First-principles data

| formula | symmetry | case | functional | remark | total spin magnetic moment of the cell [Bohr magnetons] | highest spin moment of any atom [Bohr magnetons] |
|---|---|---|---|---|---|---|
| ordered W0.5Mo0.5O3 | P4mm, No. 99 | Vac_O⁰ center (next to 1 Mo), 32-atom simulation cell, -1.6% equibiaxial strain parallel to (001) | GGA-PBEsol | doubtful | 0.494 | 0.167 |
| BaThBr6 | Pmma, No. 51 | Cu_i⁰ center, 32-atom supercell | r2SCAN+rVV10 | - | 1 | 0.222 |